Relaxed structures from a DFT study of interstitial C near the interface of nitrided SiO2 on the polar faces of 4H-SiC

They can include metastable forms and reference structures, such as a clean host or a free molecule. Learned potentials proposed many of the starting structures, and made any amorphous part.

A periodic cell (C84H3N13O62Si122, charge +4), relaxed in r2SCAN:
284
Lattice="11.0972 0 0 -0.4268 11.089 0 -0.4669 -0.38 26.8402" pbc="T T T"
C 7.965 0.688 0.534
C 2.004 2.045 0.71
C 6.308 6.495 0.743
C 3.25 7.247 0.653
C 0.214 7.905 0.654
C 10.105 2.927 0.785
N 4.982 1.366 0.923
C 1.187 5.032 0.86
N 8.365 8.773 0.895
N 5.384 9.562 0.867
N 2.431 10.248 0.943
N 10.523 10.959 0.9
N 7.068 3.596 0.967
N 4.163 4.263 0.976
N 9.221 5.814 1.01
Si 7.087 10.009 1.234
Si 1.553 0.326 1.349
Si 9.698 1.131 1.29
Si 6.66 1.888 1.333
Si 5.013 7.869 1.282
Si 1.98 8.579 1.337
Si 10.027 9.294 1.289
Si 3.728 2.567 1.353
Si 0.737 3.306 1.415
Si 8.75 4.117 1.416
Si 5.809 4.751 1.43
Si 2.913 5.474 1.424
Si 8.036 7.071 1.407
Si 4.122 10.761 1.353
Si -0.183 6.214 1.461
C 1.556 0.366 3.249
C 9.662 1.118 3.205
C 6.686 1.843 3.236
C 4.961 7.754 3.186
C 1.975 8.476 3.216
C 10.11 9.216 3.206
C 7.105 10.013 3.176
C 4.119 10.723 3.247
C 3.686 2.577 3.259
C 0.719 3.317 3.291
C 8.805 4.072 3.292
C 5.827 4.813 3.301
C 2.852 5.545 3.294
C -0.146 6.269 3.314
C 7.948 7.04 3.282
Si 8.806 10.485 3.837
Si 6.25 0.135 3.872
Si 3.26 0.862 3.893
Si 0.271 1.596 3.884
Si 8.377 2.343 3.883
Si 5.394 3.074 3.896
Si 2.423 3.811 3.915
Si 10.517 4.542 3.92
Si 7.527 5.309 3.919
Si 4.549 6.044 3.904
Si 1.562 6.766 3.906
Si 9.665 7.52 3.906
Si 6.675 8.291 3.858
Si 3.688 9.009 3.869
Si 0.694 9.742 3.876
C 8.808 10.465 5.747
C 6.248 0.123 5.774
C 3.261 0.86 5.79
C 0.271 1.592 5.78
C 8.382 2.335 5.779
C 5.397 3.078 5.79
C 2.416 3.819 5.803
C 10.52 4.551 5.804
C 7.527 5.304 5.802
C 4.545 6.048 5.795
C 1.558 6.776 5.798
C 9.659 7.517 5.793
C 6.661 8.266 5.764
C 3.682 8.992 5.769
C 0.701 9.723 5.773
Si 1.558 0.361 6.405
Si 9.662 1.098 6.394
Si 6.676 1.843 6.409
Si 3.696 2.584 6.421
Si 0.71 3.318 6.415
Si 8.808 4.062 6.41
Si 5.821 4.805 6.419
Si 2.843 5.543 6.426
Si -0.151 6.279 6.418
Si 7.948 7.026 6.413
Si 4.965 7.763 6.416
Si 1.983 8.494 6.42
Si 10.088 9.237 6.404
Si 7.098 9.979 6.398
Si 4.117 10.715 6.411
C 1.553 0.363 8.295
C 9.655 1.098 8.283
C 6.665 1.851 8.299
C 3.688 2.593 8.309
C 0.702 3.324 8.302
C 8.797 4.071 8.29
C 5.809 4.81 8.308
C 2.834 5.547 8.316
C -0.16 6.289 8.303
C 7.942 7.033 8.304
C 4.955 7.766 8.307
C 1.976 8.502 8.315
C 10.084 9.246 8.295
C 7.091 9.98 8.291
C 4.108 10.718 8.309
Si -0.151 -0.124 8.919
Si 7.942 0.614 8.916
Si 4.959 1.357 8.941
Si 1.989 2.084 8.922
Si 10.078 2.831 8.889
Si 7.091 3.579 8.925
Si 1.127 5.06 8.929
Si 9.232 5.795 8.926
Si 6.236 6.532 8.942
Si 0.264 8.013 8.939
Si 8.376 8.756 8.931
Si 5.385 9.48 8.943
Si 2.403 10.222 8.944
Si 4.112 4.315 8.958
Si 3.255 7.266 8.958
C -0.149 -0.115 10.826
C 7.929 0.617 10.814
C 4.946 1.364 10.84
C 1.986 2.081 10.821
C 10.073 2.829 10.766
C 7.09 3.586 10.816
C 1.121 5.066 10.829
C 9.231 5.798 10.824
C 6.232 6.537 10.841
C 0.251 8.022 10.841
C 8.373 8.768 10.827
C 5.372 9.474 10.845
C 4.11 4.321 10.869
C 3.242 7.263 10.864
C 2.4 10.216 10.859
Si 0.687 3.322 11.333
Si 1.563 0.361 11.448
Si 9.639 1.112 11.372
Si 6.653 1.868 11.438
Si 8.803 4.061 11.402
Si 7.943 7.039 11.434
Si 3.675 2.602 11.492
Si 5.826 4.816 11.483
Si 2.822 5.542 11.505
Si -0.163 6.299 11.463
Si 4.946 7.745 11.502
Si 1.953 8.488 11.486
Si 10.074 9.262 11.463
Si 7.072 9.981 11.453
Si 4.111 10.725 11.466
C 0.671 3.294 13.194
C 9.635 1.109 13.285
C 6.65 1.877 13.307
C 8.822 4.044 13.295
C 7.949 7.048 13.306
C 7.057 9.989 13.341
C 3.659 2.618 13.411
C 5.865 4.828 13.406
C 2.809 5.518 13.426
C -0.167 6.306 13.384
C 4.927 7.724 13.432
C 1.94 8.487 13.373
C 10.061 9.297 13.378
C 4.103 10.724 13.352
C 1.568 0.359 13.498
Si 0.245 1.592 13.613
Si 10.531 4.526 13.84
Si 8.357 2.353 13.908
Si 7.614 5.32 13.905
Si 9.627 7.577 13.933
Si 3.658 9.003 13.937
Si 8.736 10.499 13.945
Si 6.224 0.156 13.964
Si 3.319 0.89 14.038
Si 5.407 3.123 14.02
Si 2.287 3.794 14
Si 6.651 8.254 13.987
Si 4.529 5.97 14.084
Si 1.557 6.755 14.08
Si 0.661 9.694 14.075
O 8.411 2.173 15.536
O 8.079 5.336 15.503
H 6.693 8.24 15.469
C 0.126 4.415 15.585
O 3.472 9.053 15.563
O 8.537 10.719 15.572
N 6.294 0.411 15.7
O 3.623 0.974 15.655
C 1.409 4.001 15.725
O 4.539 5.662 15.719
N 9.527 7.684 15.664
N 5.378 3.097 15.77
N 0.67 9.43 15.817
N 1.701 6.884 15.861
Si 7.92 0.748 16.208
Si 5.054 1.46 16.331
Si 2.124 8.548 16.292
Si 9.059 6.229 16.399
O -0.465 5.275 16.609
H 1.946 4.111 16.669
Si 10.446 8.725 16.722
Si 5.043 4.491 16.767
Si 0.837 6.31 17.241
O 6.197 5.167 17.691
O -0.05 7.566 17.718
O 7.945 0.895 17.775
O 8.458 6.477 17.821
O 2.438 8.532 17.839
O 4.924 1.517 17.94
O 3.955 3.936 17.871
O 9.715 9.606 17.852
Si 7.013 6.268 18.552
O 6.239 7.686 18.618
O 0.47 0.472 18.726
O 1.299 5.678 18.652
Si 4.041 2.594 18.815
O 2.565 1.985 19.04
Si 10.083 10.425 19.211
Si 7.703 0.411 19.3
O 6.157 10.317 19.322
Si 2.56 8.857 19.414
Si 1.807 0.699 19.626
O 2.28 10.434 19.597
Si 5.69 8.793 19.683
O 9.133 -0.124 19.789
O 4.094 8.628 19.817
O 7.503 5.755 19.986
Si 0.766 6.372 20.092
O 1.523 7.825 20.135
O 7.451 1.752 20.158
O 4.698 2.852 20.25
O 10.231 6.181 20.154
O -0.34 9.733 20.546
Si 8.885 5.493 20.805
O 9.008 3.872 20.929
O 6.287 8.391 21.121
O 1.333 0.854 21.178
Si 7.98 2.694 21.383
O 1.28 5.611 21.421
Si 5.187 2.623 21.774
Si 0.204 10.613 21.829
O 6.615 3.369 21.964
O 5.453 1.063 22.141
O 7.576 10.422 22.127
O 8.633 6.151 22.251
O 8.714 1.799 22.52
Si 6.606 9.187 22.476
O 10.519 -0.084 22.797
O 4.04 3.122 22.789
O 1.288 9.869 22.784
Si 8.979 0.275 22.997
Si 1.351 5.749 23.021
O 5.284 9.774 23.196
O 2.396 6.907 23.447
Si 5.275 0.207 23.5
Si 7.759 6.634 23.499
O 7.34 8.176 23.462
O 1.873 4.356 23.609
O 6.434 5.713 23.686
O -0.046 6.114 23.746
O 3.717 0.21 23.854
Si 3.231 3.637 24.073
Si 2.036 10.346 24.143
O 8.614 -0.031 24.568
O 6.125 0.823 24.763
O 4.234 4.667 24.833
Si 5.326 5.849 24.834
O 8.669 6.576 24.826
O 4.606 7.307 24.772
Si 3.015 7.538 24.778
O 2.568 9.054 24.954
O 1.501 0.115 25.117
O 2.68 2.509 25.101
Si 10.14 6.028 25.067
O -0.05 2.16 25.201
O 8.256 2.343 25.337
Si 7.587 0.838 25.477
O 9.962 4.463 25.465
Si 1.425 1.639 25.659
Si 9.721 2.892 25.793
O 2.516 6.69 26.126
O -0.258 7.15 26.12
O 6.16 5.872 26.229
H 0.768 4.647 26.609

A periodic cell (C84H3N13O62Si122, charge +2), relaxed in r2SCAN:
284
Lattice="11.0972 0 0 -0.4268 11.089 0 -0.4669 -0.38 26.8402" pbc="T T T"
C 7.969 0.681 0.547
C 2.01 2.041 0.718
C 3.271 7.274 0.705
C 0.195 7.931 0.696
C 10.111 2.922 0.798
C 6.329 6.5 0.764
N 4.985 1.362 0.929
C 1.196 5.041 0.871
N 8.356 8.769 0.896
N 5.386 9.55 0.873
N 2.429 10.233 0.948
N 10.524 10.954 0.904
N 7.076 3.592 0.975
N 4.173 4.269 0.981
N 9.233 5.809 1.016
Si 9.71 1.119 1.308
Si 6.662 1.886 1.347
Si 5.011 7.837 1.282
Si 1.975 8.535 1.337
Si 10.028 9.272 1.295
Si 7.085 9.991 1.253
Si 1.557 0.308 1.36
Si 3.737 2.572 1.363
Si 0.745 3.314 1.425
Si 8.759 4.12 1.428
Si 5.823 4.761 1.436
Si 2.925 5.499 1.428
Si 8.033 7.06 1.41
Si 4.118 10.742 1.36
Si -0.177 6.233 1.471
C 9.661 1.119 3.219
C 6.686 1.842 3.247
C 4.972 7.757 3.204
C 1.97 8.483 3.24
C 10.104 9.224 3.219
C 7.106 10.013 3.19
C 1.554 0.364 3.257
C 3.689 2.577 3.266
C 0.723 3.318 3.3
C 8.809 4.072 3.304
C 5.833 4.813 3.309
C 2.859 5.548 3.302
C -0.141 6.271 3.327
C 7.96 7.041 3.289
C 4.118 10.719 3.254
Si 8.814 10.473 3.842
Si 6.253 0.125 3.871
Si 3.263 0.856 3.889
Si 0.276 1.59 3.884
Si 8.383 2.338 3.886
Si 5.401 3.074 3.897
Si 2.429 3.814 3.913
Si 10.524 4.545 3.923
Si 7.534 5.312 3.92
Si 4.558 6.047 3.904
Si 1.568 6.771 3.908
Si 9.669 7.522 3.906
Si 6.677 8.282 3.856
Si 3.688 8.992 3.859
Si 0.699 9.726 3.873
C 6.248 0.124 5.781
C 3.262 0.862 5.794
C 0.272 1.596 5.788
C 8.383 2.337 5.789
C 5.399 3.079 5.796
C 2.417 3.821 5.808
C 10.522 4.554 5.813
C 7.531 5.307 5.811
C 4.548 6.049 5.802
C 1.561 6.777 5.807
C 9.664 7.52 5.802
C 6.667 8.267 5.772
C 3.685 8.992 5.775
C 0.701 9.727 5.782
C 8.809 10.469 5.76
Si 1.555 0.363 6.396
Si 9.66 1.101 6.389
Si 6.674 1.846 6.403
Si 3.694 2.587 6.412
Si 0.708 3.322 6.408
Si 8.807 4.067 6.405
Si 5.821 4.81 6.412
Si 2.843 5.549 6.419
Si -0.151 6.287 6.411
Si 7.95 7.035 6.407
Si 4.966 7.771 6.407
Si 1.982 8.502 6.409
Si 10.089 9.245 6.397
Si 7.099 9.984 6.391
Si 4.114 10.717 6.4
C 1.555 0.366 8.299
C 9.657 1.101 8.289
C 6.667 1.851 8.304
C 3.69 2.593 8.312
C 0.704 3.326 8.307
C 8.8 4.072 8.296
C 5.812 4.811 8.312
C 2.837 5.548 8.32
C -0.156 6.29 8.309
C 7.947 7.033 8.31
C 4.959 7.766 8.311
C 1.977 8.503 8.318
C 10.085 9.247 8.3
C 7.092 9.981 8.297
C 4.11 10.719 8.311
Si -0.151 -0.122 8.908
Si 7.943 0.616 8.908
Si 4.959 1.358 8.931
Si 1.989 2.086 8.911
Si 10.078 2.833 8.882
Si 7.092 3.581 8.917
Si 4.112 4.317 8.947
Si 1.127 5.063 8.92
Si 9.232 5.799 8.918
Si 6.237 6.536 8.933
Si 3.256 7.27 8.947
Si 0.264 8.016 8.93
Si 8.377 8.76 8.922
Si 5.386 9.483 8.933
Si 2.403 10.225 8.931
C -0.149 -0.113 10.827
C 7.929 0.618 10.816
C 4.947 1.364 10.841
C 1.987 2.083 10.821
C 10.074 2.83 10.768
C 7.091 3.587 10.818
C 1.123 5.067 10.831
C 9.233 5.799 10.827
C 6.234 6.538 10.842
C 0.253 8.023 10.843
C 8.374 8.769 10.829
C 5.373 9.475 10.847
C 4.111 4.321 10.87
C 3.243 7.265 10.865
C 2.401 10.216 10.859
Si 0.689 3.323 11.323
Si 1.564 0.362 11.433
Si 9.641 1.112 11.361
Si 6.654 1.868 11.43
Si 8.806 4.062 11.393
Si 7.945 7.04 11.425
Si 7.074 9.981 11.444
Si 3.677 2.602 11.482
Si 5.829 4.817 11.473
Si 2.825 5.543 11.495
Si -0.161 6.3 11.453
Si 4.948 7.746 11.492
Si 1.954 8.488 11.477
Si 10.075 9.263 11.453
Si 4.112 10.725 11.457
C 0.672 3.295 13.193
C 9.635 1.11 13.285
C 6.651 1.877 13.306
C 8.823 4.045 13.295
C 7.95 7.049 13.305
C 7.057 9.989 13.34
C 3.66 2.619 13.41
C 5.866 4.829 13.406
C 2.809 5.519 13.426
C -0.166 6.307 13.385
C 4.928 7.724 13.433
C 1.941 8.488 13.374
C 10.062 9.299 13.377
C 4.103 10.724 13.351
C 1.569 0.36 13.501
Si 0.246 1.591 13.604
Si 10.532 4.526 13.834
Si 8.358 2.353 13.902
Si 7.614 5.321 13.898
Si 9.628 7.578 13.925
Si 3.659 9.003 13.932
Si 8.738 10.5 13.939
Si 6.224 0.156 13.955
Si 3.319 0.891 14.032
Si 5.409 3.123 14.011
Si 2.288 3.795 13.993
Si 6.652 8.254 13.981
Si 4.53 5.971 14.077
Si 1.558 6.756 14.074
Si 0.662 9.696 14.068
O 8.409 2.173 15.534
O 8.077 5.339 15.502
H 6.696 8.24 15.464
C 0.126 4.416 15.582
O 3.474 9.051 15.562
O 8.538 10.719 15.571
N 6.293 0.409 15.697
O 3.622 0.974 15.654
C 1.409 4.007 15.723
O 4.537 5.662 15.718
N 9.53 7.687 15.661
N 5.379 3.096 15.767
N 0.671 9.433 15.816
N 1.699 6.885 15.863
Si 7.919 0.748 16.2
Si 5.054 1.459 16.323
Si 2.123 8.548 16.285
Si 9.058 6.234 16.392
O -0.469 5.279 16.61
H 1.946 4.122 16.666
Si 10.448 8.726 16.716
Si 5.042 4.489 16.758
Si 0.833 6.311 17.241
O 6.195 5.168 17.683
O -0.051 7.569 17.717
O 7.942 0.894 17.769
O 8.452 6.489 17.812
O 2.437 8.539 17.835
O 4.924 1.514 17.934
O 3.959 3.934 17.87
O 9.719 9.606 17.852
Si 7.01 6.269 18.544
O 6.23 7.684 18.618
O 0.467 0.476 18.721
O 1.292 5.682 18.656
Si 4.042 2.589 18.811
O 2.562 1.983 19.025
Si 10.082 10.427 19.211
Si 7.698 0.411 19.294
O 6.152 10.316 19.314
Si 2.553 8.859 19.411
Si 1.803 0.702 19.622
O 2.277 10.438 19.593
Si 5.685 8.793 19.685
O 9.128 -0.125 19.779
O 4.088 8.631 19.813
O 7.499 5.744 19.971
O 7.447 1.752 20.147
O 10.22 6.177 20.145
Si 0.758 6.373 20.101
O 1.513 7.831 20.127
O 4.691 2.838 20.248
O -0.339 9.746 20.548
Si 8.876 5.489 20.805
O 9.001 3.866 20.919
O 6.284 8.394 21.119
O 1.33 0.865 21.171
Si 7.968 2.692 21.381
O 1.263 5.628 21.434
Si 5.176 2.623 21.781
Si 0.204 10.627 21.838
O 6.604 3.378 21.945
O 5.47 1.07 22.148
O 7.592 10.408 22.118
O 8.611 6.148 22.239
O 8.693 1.793 22.514
Si 6.612 9.181 22.482
O 10.514 -0.061 22.791
O 4.02 3.117 22.778
O 1.29 9.883 22.779
Si 8.969 0.273 23.007
Si 1.327 5.76 23.047
O 5.295 9.782 23.19
Si 5.283 0.212 23.512
Si 7.743 6.611 23.507
O 2.368 6.917 23.464
O 7.344 8.162 23.453
O 1.86 4.352 23.593
O 6.412 5.702 23.67
O -0.081 6.099 23.748
O 3.719 0.22 23.83
Si 3.217 3.64 24.074
Si 2.048 10.347 24.148
O 8.598 -0.047 24.565
O 4.608 7.308 24.722
O 6.131 0.82 24.771
O 4.228 4.663 24.812
Si 5.318 5.852 24.843
O 8.647 6.54 24.821
Si 3.012 7.524 24.809
O 2.599 9.062 24.934
O 1.509 0.118 25.11
O 2.671 2.505 25.09
Si 10.129 6.03 25.104
O -0.052 2.146 25.207
O 8.268 2.322 25.338
Si 7.59 0.826 25.508
O 9.958 4.447 25.46
Si 1.424 1.635 25.678
Si 9.725 2.885 25.814
O 2.522 6.698 26.127
O -0.284 7.12 26.131
O 6.155 5.854 26.22
H 0.773 4.666 26.62

A periodic cell (C84H3N13O62Si122, charge +1, net moment 1 μB), relaxed in r2SCAN:
284
Lattice="11.0972 0 0 -0.4268 11.089 0 -0.4669 -0.38 26.8402" pbc="T T T"
C 7.979 0.712 0.544
C 2.017 2.068 0.714
C 3.276 7.298 0.694
C 0.198 7.957 0.687
C 10.121 2.949 0.797
C 6.333 6.522 0.754
N 4.996 1.386 0.925
C 1.206 5.066 0.865
N 8.366 8.794 0.888
N 5.397 9.575 0.866
N 2.44 10.257 0.943
N 10.534 10.979 0.899
N 7.086 3.616 0.974
N 4.184 4.292 0.974
N 9.241 5.831 1.008
Si 7.095 10.016 1.248
Si 9.72 1.144 1.305
Si 6.672 1.91 1.348
Si 5.019 7.86 1.274
Si 1.984 8.559 1.33
Si 10.037 9.297 1.294
Si 1.567 0.333 1.356
Si 3.748 2.596 1.359
Si 0.755 3.34 1.424
Si 8.768 4.143 1.429
Si 5.833 4.785 1.433
Si 2.935 5.523 1.423
Si 8.04 7.083 1.401
Si 4.13 10.766 1.357
Si -0.167 6.257 1.464
C 9.675 1.141 3.214
C 6.7 1.864 3.243
C 4.984 7.778 3.196
C 1.982 8.504 3.231
C 10.116 9.246 3.212
C 7.12 10.035 3.183
C 4.132 10.74 3.248
C 1.568 0.386 3.25
C 3.703 2.598 3.259
C 0.736 3.341 3.295
C 8.823 4.095 3.3
C 5.846 4.835 3.304
C 2.872 5.57 3.295
C -0.128 6.293 3.318
C 7.972 7.063 3.279
Si 8.829 10.495 3.84
Si 6.267 0.146 3.87
Si 3.278 0.876 3.886
Si 0.291 1.612 3.882
Si 8.398 2.36 3.884
Si 5.416 3.096 3.894
Si 2.444 3.835 3.91
Si 10.538 4.567 3.92
Si 7.548 5.334 3.918
Si 4.573 6.069 3.901
Si 1.582 6.792 3.904
Si 9.682 7.543 3.902
Si 6.69 8.303 3.852
Si 3.701 9.012 3.855
Si 0.713 9.746 3.869
C 6.267 0.142 5.775
C 3.281 0.879 5.786
C 0.291 1.614 5.781
C 8.403 2.357 5.784
C 5.419 3.098 5.789
C 2.437 3.839 5.801
C 10.54 4.573 5.806
C 7.549 5.327 5.805
C 4.567 6.067 5.795
C 1.578 6.795 5.799
C 9.682 7.539 5.794
C 6.686 8.286 5.765
C 3.702 9.008 5.768
C 0.719 9.744 5.773
C 8.828 10.488 5.754
Si 1.574 0.379 6.392
Si 9.681 1.119 6.388
Si 6.696 1.864 6.402
Si 3.715 2.605 6.407
Si 0.726 3.341 6.406
Si 8.826 4.087 6.404
Si 5.841 4.829 6.412
Si 2.862 5.567 6.414
Si -0.134 6.306 6.41
Si 7.97 7.054 6.407
Si 4.985 7.788 6.405
Si 1.999 8.518 6.408
Si 10.109 9.262 6.398
Si 7.119 10.002 6.391
Si 4.133 10.733 6.397
C 1.578 0.378 8.286
C 9.681 1.117 8.281
C 6.694 1.868 8.297
C 3.718 2.608 8.298
C 0.727 3.343 8.299
C 8.823 4.09 8.29
C 5.838 4.827 8.305
C 2.861 5.564 8.306
C -0.137 6.307 8.3
C 7.972 7.05 8.306
C 4.983 7.781 8.303
C 1.997 8.516 8.313
C 10.11 9.263 8.297
C 7.117 9.998 8.291
C 4.132 10.731 8.3
Si -0.127 -0.105 8.911
Si 7.971 0.632 8.91
Si 4.987 1.369 8.924
Si 2.017 2.098 8.899
Si 10.098 2.85 8.882
Si 7.119 3.597 8.922
Si 4.137 4.334 8.941
Si 1.151 5.085 8.914
Si 9.256 5.812 8.926
Si 6.263 6.552 8.933
Si 3.279 7.285 8.944
Si 0.285 8.026 8.938
Si 8.402 8.776 8.925
Si 5.411 9.498 8.93
Si 2.426 10.237 8.931
C -0.12 -0.097 10.822
C 7.965 0.633 10.814
C 4.984 1.366 10.822
C 2.024 2.09 10.789
C 10.096 2.849 10.761
C 7.123 3.6 10.82
C 1.15 5.09 10.809
C 9.258 5.81 10.833
C 6.265 6.551 10.835
C 8.405 8.785 10.825
C 5.404 9.487 10.836
C 4.141 4.335 10.854
C 3.271 7.277 10.853
C 0.273 8.024 10.851
C 2.424 10.224 10.852
Si 0.726 3.341 11.284
Si 1.594 0.379 11.434
Si 9.677 1.133 11.375
Si 6.687 1.878 11.429
Si 8.836 4.079 11.426
Si 7.976 7.057 11.432
Si 7.105 9.997 11.442
Si 3.717 2.606 11.452
Si 5.858 4.831 11.473
Si 2.848 5.555 11.489
Si -0.14 6.295 11.486
Si 4.977 7.757 11.485
Si 1.977 8.491 11.48
Si 10.107 9.279 11.461
Si 4.138 10.728 11.453
C 0.737 3.313 13.103
C 9.679 1.138 13.298
C 6.685 1.884 13.3
C 8.856 4.065 13.341
C 7.985 7.074 13.301
C 7.09 10.008 13.332
C 4.127 10.714 13.346
C 3.723 2.609 13.352
C 5.896 4.844 13.394
C 2.834 5.526 13.414
C -0.153 6.28 13.435
C 4.959 7.732 13.41
C 1.96 8.477 13.366
C 10.104 9.319 13.373
C 1.603 0.377 13.474
Si 0.301 1.639 13.619
Si 6.246 0.163 13.946
Si 8.385 2.369 13.918
Si 2.363 3.772 13.938
Si 10.594 4.473 13.905
Si 7.638 5.359 13.934
Si 3.674 8.985 13.931
Si 8.773 10.52 13.94
Si 3.35 0.897 14
Si 5.442 3.136 13.993
Si 9.657 7.605 13.964
Si 6.68 8.271 13.972
Si 4.553 5.982 14.056
Si 1.556 6.736 14.099
Si 0.712 9.711 14.066
O 8.395 2.189 15.548
C 0.233 3.847 15.525
O 7.964 5.494 15.542
H 6.694 8.271 15.452
O 3.631 0.986 15.624
O 3.48 8.952 15.552
O 8.543 10.748 15.565
N 6.292 0.42 15.686
C 1.538 3.604 15.669
O 4.538 5.687 15.693
N 9.5 7.836 15.671
N 5.376 3.116 15.752
N 0.744 9.468 15.81
N 1.601 6.828 15.873
Si 7.915 0.76 16.197
Si 5.053 1.476 16.3
Si 2.131 8.462 16.315
Si 8.926 6.42 16.468
H 2.006 3.384 16.625
Si 5.019 4.514 16.74
Si -0.621 8.844 16.704
O 10.27 5.566 16.855
Si 0.586 6.32 17.223
O 6.127 5.207 17.703
O 8.103 6.942 17.722
O 0.055 7.781 17.737
O 7.902 0.882 17.77
O 3.935 3.944 17.844
O 2.616 8.438 17.833
O 9.765 9.778 17.809
O 4.897 1.525 17.912
Si 6.817 6.412 18.537
O 1.165 5.715 18.626
O 5.836 7.683 18.733
Si 3.998 2.599 18.77
O 0.229 0.74 18.859
O 2.5 2.026 18.945
Si 9.99 10.527 19.227
Si 7.594 0.403 19.282
O 5.994 10.367 19.317
O 2.007 10.46 19.296
Si 2.435 8.902 19.363
Si 1.692 0.788 19.563
O 8.966 -0.245 19.788
Si 5.48 8.881 19.772
O 7.44 5.857 19.909
Si 0.674 6.417 20.05
O 3.893 8.873 20.046
O 7.397 1.76 20.129
O 10.133 6.254 20.113
O 1.407 7.884 20.105
O 4.616 2.803 20.231
O -0.389 9.857 20.553
Si 8.796 5.55 20.743
O 8.91 3.921 20.84
O 1.438 0.887 21.172
O 6.198 8.485 21.154
Si 7.907 2.738 21.332
O 1.186 5.681 21.399
Si 5.123 2.63 21.757
Si 0.206 10.707 21.83
O 6.537 3.413 21.897
O 5.442 1.091 22.167
O 8.556 6.153 22.212
O 7.588 10.45 22.16
O 8.64 1.865 22.488
Si 6.599 9.232 22.516
O 10.52 0.087 22.765
O 3.976 3.135 22.758
O 1.249 9.924 22.793
Si 8.961 0.358 22.996
Si 1.288 5.8 23.005
O 5.309 9.83 23.277
O 2.347 6.936 23.446
O 7.338 8.182 23.449
Si 5.27 0.257 23.546
O 1.821 4.386 23.549
Si 7.717 6.625 23.489
O 6.38 5.727 23.66
O -0.107 6.147 23.732
O 3.706 0.244 23.864
Si 3.174 3.678 24.043
Si 2.026 10.373 24.153
O 8.611 0.038 24.563
O 4.583 7.336 24.714
O 6.123 0.893 24.791
O 4.187 4.698 24.785
Si 5.288 5.877 24.83
O 8.623 6.54 24.805
Si 2.985 7.541 24.793
O 2.564 9.076 24.929
O 1.494 0.143 25.123
O 2.639 2.548 25.072
Si 10.115 6.064 25.091
O -0.065 2.171 25.206
O 8.257 2.388 25.35
Si 7.59 0.885 25.51
O 9.978 4.483 25.462
Si 1.413 1.665 25.676
Si 9.725 2.925 25.817
O 2.508 6.717 26.119
O -0.302 7.157 26.119
O 6.128 5.865 26.207
H 0.782 4.692 26.615
